Computed values

We ran r²SCAN on orthorhombic Y$_{3}$Ni$_{3}$In in #63 and found that its n(In 5p) per atom summed over filled states is 2.6 and its barycentre of the filled part of the In 5p band referenced to the Fermi energy is -2.46 eV.